Calculated properties

Q: What does r²SCAN give for the (201) surface of IrSbTe [P213, #198]?
A: The surface energy per unit area is 1.3 J m⁻².